| compound | symmetry | system | theory | remark | result |
|---|---|---|---|---|---|
| Ag2InBS4 | I-4 | (101) surface | r²SCAN+rVV10 | - | surface formation energy 0.47 J/m² |
| Mg$_{3}$Cd$_{8}$Zn$_{4}$SnTe$_{16}$ | I$\bar{4}$ | - | HSEsol | - | formation energy per atom -0.58 eV/atom |
| Na24Er7LuBr48 | P-1 | - | hybrid DFT (HSE06) | 4f levels left out | bandgap calculated with spin–orbit coupling (SOC) 5.39 eV |
| Ti$_{4}$V$_{7}$ReO$_{28}$ | R3 | - | hybrid DFT (HSE06) | - | computed smallest direct gap 1.00 eV |
| Li$_{5}$Ni$_{3}$Sn$_{2}$O$_{10}$ | P1 | - | hybrid DFT (HSE06) | - | largest atom-resolved magnetic moment 1.69 Bohr magnetons; magnetization 0.00 T; energy of the lowest non-ferromagnetic order relative to the ferromagnetic state -30 meV per magnetic atom |
| Sr$_{2}$Te | R$\bar{3}$m | - | vdW-DF3-opt2 | - | formation energy per atom -1.07 eV/atom |
| Cu$_{6}$ScO$_{8}$ | Fm$\bar{3}$m | - | DFT (r2SCAN) | - | largest atom-resolved magnetic moment 0.54 Bohr magnetons; magnetization 0.06 T; absolute spin polarisation at the Fermi level 3 %; energy of the lowest non-ferromagnetic order relative to the ferromagnetic state -53 meV per magnetic atom |
| Ag$_{2}$SnTe$_{2}$S | Cmc2$_{1}$ | substitutional Zn impurity at the Ag site | r²SCAN+rVV10, against HSE06's band edges | - | donor level below the CBM 0.07 eV; depth ΔE of the deepest defect level from the closer of E$_{c}$ and E$_{v}$ 0.07 eV |
| Hf$_{3}$Te$_{4}$ | P6$_{3}$/m | - | r²SCAN+rVV10 | - | average volume per atom 28.8 Å^3/atom |
| Cd$_{2}$SnSiP$_{4}$ | I$\bar{4}$ | (100) face | DFT (r2SCAN) | - | surface formation energy 0.90 J/m² |
| La$_{3}$Mn$_{2}$Sb$_{3}$O$_{14}$ | R$\bar{3}$m | (11$\bar{2}$0) face | DFT (r2SCAN) | may be polar | surface formation energy 1.06 J/m² |
| Zn$_{3}$BeTe$_{4}$ | I$\bar{4}$2m | - | hybrid DFT (HSE06) | - | computed smallest direct gap 2.82 eV |